Formula, Symmetry, System, Method, Remark, Result
PtTeICl, P21/m, -, r2SCAN+rVV10, -, "κL along the highest-κ direction at 300 K (r2SCAN, BTE) 3.70 W/mK"
corundum-type Lu2S3, -, -, DFT (r2SCAN), -, "κL along the highest-κ direction at 300 K (r2SCAN, BTE) 7.65 W/mK"
Pt3Ca2O8, R-3m, -, DFT (r2SCAN), -, "κL along the highest-κ direction at 300 K (r2SCAN, BTE) 32.26 W/mK"
orthorhombic ScLaO3, Pnma, -, DFT (r2SCAN), -, "κL along the highest-κ direction at 300 K (r2SCAN, BTE) 5.50 W/mK"
MgGa2GeN4, I-42m, -, DFT (r2SCAN), -, "κL along the highest-κ direction at 300 K (r2SCAN, BTE) 89.56 W/mK; relative increase in r²SCAN κ_lat at T = 300 K on removing phonon-isotope scattering 8.8 %"
Ra2Si, Pnma, -, DFT (r2SCAN), -, "κL along the highest-κ direction at 300 K (r2SCAN, BTE) 0.85 W/mK"
AlLi5O4, Pmmn, -, DFT (r2SCAN), -, "κL along the highest-κ direction at 300 K (r2SCAN, BTE) 10.35 W/mK"
CuLu3GeSe7, P63, -, r2SCAN+rVV10, -, "κL along the highest-κ direction at 300 K (r2SCAN, BTE) 1.01 W/mK"
GaCd2CuS4, Cm, -, DFT (r2SCAN), -, "κL along the highest-κ direction at 300 K (r2SCAN, BTE) 3.05 W/mK"
zinc-blende ZnS, F-43m, -, DFT (r2SCAN), -, "κL along the highest-κ direction at 300 K (r2SCAN, BTE) 36.06 W/mK"
ordered BeSe0.75S0.25, P-4m2, -, r2SCAN+rVV10, -, "κL along the highest-κ direction at 300 K (r2SCAN, BTE) 75.95 W/mK"
GaMg2AgTe4, Pmn21, temperature: 300, r2SCAN+rVV10, -, "κL along the highest-κ direction at 300 K (r2SCAN, BTE) 2.17 W/mK; isotopically pure average lattice thermal conductivity at 300 K (r2SCAN, BTE) 2.01 W/mK; τ_4ph⁻¹/τ_tot⁻¹ for heat-carrying modes (r2SCAN-BTE, T = 300 K) 23.3 %; κ-weighted median phonon MFP (r2SCAN, BTE, 300 K) 75.9 nm; κL along a at 300 K (BTE, r2SCAN) 1.94 W/mK; b-axis κl at T = 300 K obtained by solving the BTE with the r²SCAN functional 1.84 W/mK"
SrCd3O4, Imm2, -, DFT (r2SCAN), -, "κL along the highest-κ direction at 300 K (r2SCAN, BTE) 8.39 W/mK"
calcite-type GaBO3, -, -, DFT (r2SCAN), -, "κL along the highest-κ direction at 300 K (r2SCAN, BTE) 17.51 W/mK"
GaZnAsS, R3m, -, DFT (r2SCAN), -, "κL along the highest-κ direction at 300 K (r2SCAN, BTE) 20.40 W/mK"
Ga4GeSb2Te, I-4, temperature: 300, DFT (r2SCAN), -, "κL along the highest-κ direction at 300 K (r2SCAN, BTE) 13.96 W/mK; isotopically pure average lattice thermal conductivity at 300 K (r2SCAN, BTE) 13.55 W/mK; τ_4ph⁻¹/τ_tot⁻¹ for heat-carrying modes (r2SCAN-BTE, T = 300 K) 9.7 %; κ-weighted median phonon MFP (r2SCAN, BTE, 300 K) 130.8 nm; κL along a at 300 K (BTE, r2SCAN) 13.96 W/mK; b-axis κl at T = 300 K obtained by solving the BTE with the r²SCAN functional 13.96 W/mK"
AlCdSbTe, R3m, "temperature: 300, grain: 2", DFT (r2SCAN), -, "κL along the highest-κ direction at 300 K (r2SCAN, BTE) 9.84 W/mK; isotopically pure average lattice thermal conductivity at 300 K (r2SCAN, BTE) 9.10 W/mK; τ_4ph⁻¹/τ_tot⁻¹ for heat-carrying modes (r2SCAN-BTE, T = 300 K) 19.6 %; κ-weighted median phonon MFP (r2SCAN, BTE, 300 K) 62.6 nm; κL along a at 300 K (BTE, r2SCAN) 9.84 W/mK; b-axis κl at T = 300 K obtained by solving the BTE with the r²SCAN functional 9.84 W/mK"
Mg2K2Si2O7, P-31m, -, DFT (r2SCAN), -, "κL along the highest-κ direction at 300 K (r2SCAN, BTE) 8.91 W/mK"
BiY5P4, I4/m, temperature: 300, r2SCAN+rVV10, "without scattering by electrons; metallic, and in good metals electrons carry most of the heat; the lattice part leaves out scattering by electrons, so may be too high", "κL along the highest-κ direction at 300 K (r2SCAN, BTE) 10.82 W/mK; isotopically pure average lattice thermal conductivity at 300 K (r2SCAN, BTE) 7.81 W/mK; κL along a at 300 K (BTE, r2SCAN) 6.30 W/mK; b-axis κl at T = 300 K obtained by solving the BTE with the r²SCAN functional 6.30 W/mK; c-axis lattice thermal conductivity at 300 K from the Boltzmann transport equation with r2SCAN 10.82 W/mK"
Sc2TeO6, P212121, -, DFT (r2SCAN), -, "κL along the highest-κ direction at 300 K (r2SCAN, BTE) 6.51 W/mK"
CaNb2O4, Pbcm, -, DFT (r2SCAN), -, "κL along the highest-κ direction at 300 K (r2SCAN, BTE) 34.63 W/mK"
Sr3BO3As, P63/mmc, -, r2SCAN+rVV10, -, "κL along the highest-κ direction at 300 K (r2SCAN, BTE) 3.35 W/mK"
Mg4TeSe3, P-43m, temperature: 300, DFT (r2SCAN), -, "κL along the highest-κ direction at 300 K (r2SCAN, BTE) 14.84 W/mK; isotopically pure average lattice thermal conductivity at 300 K (r2SCAN, BTE) 15.91 W/mK; τ_4ph⁻¹/τ_tot⁻¹ for heat-carrying modes (r2SCAN-BTE, T = 300 K) 15.0 %; κ-weighted median phonon MFP (r2SCAN, BTE, 300 K) 99.6 nm; κL along a at 300 K (BTE, r2SCAN) 14.84 W/mK; b-axis κl at T = 300 K obtained by solving the BTE with the r²SCAN functional 14.84 W/mK"
RuAs4, P21/c, -, DFT (r2SCAN), -, "κL along the highest-κ direction at 300 K (r2SCAN, BTE) 13.57 W/mK"
CaGd4O7, C2/m, temperature: 300, DFT (r2SCAN), without scattering by spins, "κL along the highest-κ direction at 300 K (r2SCAN, BTE) 5.15 W/mK; isotopically pure average lattice thermal conductivity at 300 K (r2SCAN, BTE) 4.01 W/mK; κL along a at 300 K (BTE, r2SCAN) 3.47 W/mK; b-axis κl at T = 300 K obtained by solving the BTE with the r²SCAN functional 5.15 W/mK; c-axis lattice thermal conductivity at 300 K from the Boltzmann transport equation with r2SCAN 3.28 W/mK"
α-Ga2O3, -, -, DFT (r2SCAN), -, "κL along the highest-κ direction at 300 K (r2SCAN, BTE) 16.93 W/mK"
SnGa2CaAs4, I-42m, -, r2SCAN+rVV10, -, "κL along the highest-κ direction at 300 K (r2SCAN, BTE) 2.43 W/mK"
ordered In0.75Al0.25N, Pmn21, temperature: 300, DFT (r2SCAN), -, "κL along the highest-κ direction at 300 K (r2SCAN, BTE) 55.06 W/mK; isotopically pure average lattice thermal conductivity at 300 K (r2SCAN, BTE) 50.16 W/mK; τ_4ph⁻¹/τ_tot⁻¹ for heat-carrying modes (r2SCAN-BTE, T = 300 K) 5.2 %; κ-weighted median phonon MFP (r2SCAN, BTE, 300 K) 378.5 nm; κL along a at 300 K (BTE, r2SCAN) 50.02 W/mK; b-axis κl at T = 300 K obtained by solving the BTE with the r²SCAN functional 44.16 W/mK"
GaNaP, C2/m, -, DFT (r2SCAN), -, "κL along the highest-κ direction at 300 K (r2SCAN, BTE) 7.24 W/mK; relative increase in r²SCAN κ_lat at T = 300 K on removing phonon-isotope scattering 0.4 %"
Ca2SrP2, P-3m1, -, DFT (r2SCAN), -, "κL along the highest-κ direction at 300 K (r2SCAN, BTE) 4.50 W/mK"
Al3Cu3SiSe8, P-4, -, DFT (r2SCAN), -, "κL along the highest-κ direction at 300 K (r2SCAN, BTE) 5.34 W/mK"
ZnMgTeSe, R3m, -, r2SCAN+rVV10, -, "κL along the highest-κ direction at 300 K (r2SCAN, BTE) 14.95 W/mK"